Simulation summary

1. monoclinic ordered In1.75Ga0.25Sn [C2/m]: DFT (r2SCAN) occupation n_5s per In atom 1.3, barycentre of the filled part of the In 5s band referenced to the Fermi energy -4.85 eV, occupation n_5p per In atom 1.7, barycentre of the filled part of the In 5p band referenced to the Fermi energy -3.68 eV, occupation n_4s per Ga atom 1.2, barycentre of the filled part of the Ga 4s band referenced to the Fermi energy -5.83 eV
2. monoclinic Sc2Pd4Au3 [C2/m]: DFT (r2SCAN) occupation n_3d per Sc atom 1.7, barycentre of the filled part of the Sc 3d band referenced to the Fermi energy -2.82 eV, occupation n_4d per Pd atom 9.4, barycentre of the filled part of the Pd 4d band referenced to the Fermi energy -2.81 eV, occupation n_5d per Au atom 9.7, barycentre of the filled part of the Au 5d band referenced to the Fermi energy -4.77 eV
3. orthorhombic Nb12Sn3Te [Pmmm]: DFT (r2SCAN) occupation n_5s per Te atom 1.5, barycentre of the filled part of the Te 5s band referenced to the Fermi energy -13.24 eV, occupation n_5p per Te atom 3.9, barycentre of the filled part of the Te 5p band referenced to the Fermi energy -5.44 eV
4. tetragonal BaSr2 [I4/mmm]: DFT (r2SCAN) occupation n_5p per Ba atom 6.0, barycentre of the filled part of the Ba 5p band referenced to the Fermi energy -14.77 eV
5. cubic V6SiSb [Pm-3]: DFT (r2SCAN) occupation n_5p per Sb atom 3.7, barycentre of the filled part of the Sb 5p band referenced to the Fermi energy -4.46 eV
6. rhombohedral BaSn4Sb2 [R-3m]: r²SCAN+rVV10 occupation n_5s per Sb atom 1.7, barycentre of the filled part of the Sb 5s band referenced to the Fermi energy -9.34 eV, occupation n_5p per Sb atom 3.8, barycentre of the filled part of the Sb 5p band referenced to the Fermi energy -2.65 eV
7. tetragonal La2MnNi4Ge3 [P-4m2]: DFT (r2SCAN) occupation n_3d per Ni atom 8.9, barycentre of the filled part of the Ni 3d band referenced to the Fermi energy -1.97 eV, occupation n_4s per Ge atom 1.4, barycentre of the filled part of the Ge 4s band referenced to the Fermi energy -8.96 eV, occupation n_4p per Ge atom 3.2, barycentre of the filled part of the Ge 4p band referenced to the Fermi energy -3.11 eV
8. orthorhombic Mg9Ag11In4 [Cmmm]: DFT (r2SCAN) occupation n_4d per Ag atom 9.9, barycentre of the filled part of the Ag 4d band referenced to the Fermi energy -5.41 eV, occupation n_5s per In atom 1.4, barycentre of the filled part of the In 5s band referenced to the Fermi energy -5.71 eV, occupation n_5p per In atom 2.8, barycentre of the filled part of the In 5p band referenced to the Fermi energy -3.19 eV
9. GaCrCl2F [P4/mmm]: r²SCAN+U occupation n_3p per Cl atom 5.5, occupied Cl 3p band center relative to the valence band maximum -4.30 eV, occupation n_2p per F atom 5.7, occupied F 2p band center relative to the valence band maximum -6.33 eV
10. orthorhombic PdPtB [Pmn21]: DFT (r2SCAN) occupation n_4d per Pd atom 9.2, barycentre of the filled part of the Pd 4d band referenced to the Fermi energy -3.25 eV, occupation n_5d per Pt atom 8.9, barycentre of the filled part of the Pt 5d band referenced to the Fermi energy -3.74 eV, occupation n_2p per B atom 2.4, barycentre of the filled part of the B 2p band referenced to the Fermi energy -4.96 eV
11. monoclinic HoCoB5O10 [P21/c]: r²SCAN+U occupation n_2p per O atom 4.9, occupied O 2p band center relative to the valence band maximum -3.63 eV
12. TaNbMnRu [P4mm]: DFT (r2SCAN) occupation n_5d per Ta atom 3.9, barycentre of the filled part of the Ta 5d band referenced to the Fermi energy -3.57 eV, occupation n_4d per Nb atom 4.2, barycentre of the filled part of the Nb 4d band referenced to the Fermi energy -3.26 eV, occupation n_3d per Mn atom 5.9, barycentre of the filled part of the Mn 3d band referenced to the Fermi energy -2.45 eV
13. tetragonal Cs2AgSnCl6 [I4/mmm]: r²SCAN+rVV10 occupation n_5p per Cs atom 6.0, barycentre of the filled part of the Cs 5p band referenced to the Fermi energy -8.33 eV, occupation n_4d per Ag atom 9.8, barycentre of the filled part of the Ag 4d band referenced to the Fermi energy -3.55 eV, occupation n_5s per Sn atom 1.6, barycentre of the filled part of the Sn 5s band referenced to the Fermi energy -6.33 eV
14. tetragonal Hf2Ir [I4/mcm]: DFT (r2SCAN) occupation n_5d per Hf atom 3.0, barycentre of the filled part of the Hf 5d band referenced to the Fermi energy -2.31 eV, occupation n_5d per Ir atom 7.9, barycentre of the filled part of the Ir 5d band referenced to the Fermi energy -3.65 eV
15. Y2Rh4Ga3Al [P-4m2]: DFT (r2SCAN) occupation n_4d per Y atom 1.8, barycentre of the filled part of the Y 4d band referenced to the Fermi energy -2.69 eV, occupation n_4d per Rh atom 8.4, barycentre of the filled part of the Rh 4d band referenced to the Fermi energy -2.63 eV, occupation n_4s per Ga atom 1.1, barycentre of the filled part of the Ga 4s band referenced to the Fermi energy -7.13 eV
16. Sc2Ru4Ga3 [C2/m]: DFT (r2SCAN) occupation n_3d per Sc atom 1.8, barycentre of the filled part of the Sc 3d band referenced to the Fermi energy -2.02 eV, occupation n_4d per Ru atom 7.4, barycentre of the filled part of the Ru 4d band referenced to the Fermi energy -1.96 eV, occupation n_4s per Ga atom 1.1, barycentre of the filled part of the Ga 4s band referenced to the Fermi energy -7.01 eV
17. tetragonal LaRu2As2 [I4/mmm]: DFT (r2SCAN) occupation n_4s per As atom 1.5, barycentre of the filled part of the As 4s band referenced to the Fermi energy -12.18 eV, occupation n_4p per As atom 3.4, barycentre of the filled part of the As 4p band referenced to the Fermi energy -4.60 eV
18. orthorhombic BaAu2SnSe4 [Ama2]: r²SCAN+rVV10 occupation n_5p per Sn atom 2.1, occupation n_4p per Se atom 4.7, occupied Se 4p band center relative to the valence band maximum -3.45 eV
19. tetragonal ScMn2Ni9 [P4/mmm]: DFT (r2SCAN) occupation n_3d per Sc atom 2.1, barycentre of the filled part of the Sc 3d band referenced to the Fermi energy -2.64 eV, occupation n_3d per Mn atom 5.7, barycentre of the filled part of the Mn 3d band referenced to the Fermi energy -2.56 eV, occupation n_3d per Ni atom 8.8, barycentre of the filled part of the Ni 3d band referenced to the Fermi energy -2.06 eV
20. WOF3 [P212121]: r²SCAN+U occupation n_5d per W atom 3.1, occupied W 5d band center relative to the valence band maximum -5.04 eV, occupation n_2p per O atom 4.8, occupied O 2p band center relative to the valence band maximum -4.50 eV, occupation n_2p per F atom 5.5, occupied F 2p band center relative to the valence band maximum -4.80 eV
21. monoclinic Ce4MnBr5 [C2/m]: r²SCAN+rVV10 occupation n_4p per Br atom 5.3, occupied Br 4p band center relative to the valence band maximum -5.12 eV
22. MoTeS [R3m]: r²SCAN+rVV10 occupation n_4d per Mo atom 5.3, occupied Mo 4d band center relative to the valence band maximum -3.14 eV, occupation n_5s per Te atom 1.8, occupied Te 5s band center relative to the valence band maximum -11.82 eV, occupation n_5p per Te atom 4.0, occupied Te 5p band center relative to the valence band maximum -3.74 eV
23. tetragonal Yb5Ni4Sn10 [P4/mbm]: DFT (r2SCAN) occupation n_5s per Sn atom 1.3, barycentre of the filled part of the Sn 5s band referenced to the Fermi energy -7.54 eV, occupation n_5p per Sn atom 2.7, barycentre of the filled part of the Sn 5p band referenced to the Fermi energy -2.93 eV
24. Li2Ni12P7 [P-6]: DFT (r2SCAN) occupation n_3d per Ni atom 8.8, barycentre of the filled part of the Ni 3d band referenced to the Fermi energy -2.70 eV, occupation n_3p per P atom 3.9, barycentre of the filled part of the P 3p band referenced to the Fermi energy -5.44 eV
25. tetragonal K5Ti3F14 [P4/mnc]: r²SCAN+U occupation n_3p per K atom 6.0, occupied K 3p band center relative to the valence band maximum -13.61 eV, occupation n_3d per Ti atom 1.9, occupied Ti 3d band center relative to the valence band maximum -3.68 eV, occupation n_2p per F atom 5.7, occupied F 2p band center relative to the valence band maximum -5.62 eV
26. orthorhombic Mg5Pd6Bi [Cmmm]: DFT (r2SCAN) occupation n_4d per Pd atom 9.6, barycentre of the filled part of the Pd 4d band referenced to the Fermi energy -3.13 eV, occupation n_6s per Bi atom 1.8, barycentre of the filled part of the Bi 6s band referenced to the Fermi energy -11.46 eV, occupation n_6p per Bi atom 3.7, barycentre of the filled part of the Bi 6p band referenced to the Fermi energy -3.95 eV
27. tetragonal Zn2Ga2Sn [I4/mmm]: DFT (r2SCAN) occupation n_3d per Zn atom 9.9, barycentre of the filled part of the Zn 3d band referenced to the Fermi energy -7.83 eV, occupation n_4s per Ga atom 1.4, barycentre of the filled part of the Ga 4s band referenced to the Fermi energy -6.02 eV, occupation n_4p per Ga atom 2.4, barycentre of the filled part of the Ga 4p band referenced to the Fermi energy -4.07 eV
28. cubic ScCoNiGa [F-43m]: DFT (r2SCAN) occupation n_3d per Sc atom 2.1, barycentre of the filled part of the Sc 3d band referenced to the Fermi energy -2.37 eV, occupation n_3d per Co atom 7.9, barycentre of the filled part of the Co 3d band referenced to the Fermi energy -2.07 eV, occupation n_3d per Ni atom 8.8, barycentre of the filled part of the Ni 3d band referenced to the Fermi energy -2.14 eV
29. rhombohedral Mn3Pd5Sn2 [R-3m]: DFT (r2SCAN) occupation n_3d per Mn atom 5.4, barycentre of the filled part of the Mn 3d band referenced to the Fermi energy -3.45 eV, occupation n_4d per Pd atom 9.4, barycentre of the filled part of the Pd 4d band referenced to the Fermi energy -3.48 eV, occupation n_5s per Sn atom 1.4, barycentre of the filled part of the Sn 5s band referenced to the Fermi energy -8.40 eV
30. triclinic C22H46N6S2 [P-1]: r²SCAN+rVV10 occupation n_2p per C atom 2.9, occupied C 2p band center relative to the valence band maximum -5.22 eV, occupation n_1s per H atom 0.7, occupied H 1s band center relative to the valence band maximum -5.43 eV, occupation n_2p per N atom 3.6, occupied N 2p band center relative to the valence band maximum -5.09 eV
31. K2HfCl8 [C2/m]: r²SCAN+rVV10 occupation n_3p per K atom 6.0, occupied K 3p band center relative to the valence band maximum -11.45 eV, occupation n_5d per Hf atom 2.4, occupation n_3p per Cl atom 5.4, occupied Cl 3p band center relative to the valence band maximum -1.51 eV
32. Bi2TiO5 [Cmc21]: DFT (r2SCAN) occupation n_2p per O atom 4.9, occupied O 2p band center relative to the valence band maximum -2.36 eV